DFT results

Q: What does RPBE at r2SCAN's lattice give for the oxygen-oxygen pair (ON–ON) in β-Si3N4 (charge state 0, C1 symmetry) (remark: the structure may be metastable in r2SCAN)?
A: The avg. O–Si separation (2 Si neighbours, O of the defect nearer to its closest Si) is 1.629 Å and the average O–Si bond length (2 bonds) for the defect O atom farther from its nearest Si is 1.652 Å.

Task: estimate the PBEsol at r2SCAN's lattice result for substitutional oxygen (OSi) in c-Si (-1 charge state, C_2v configuration).
Answer: average O–Si bond length (2 bonds of the defect O, 64-site supercell, single k-point) 1.690 Å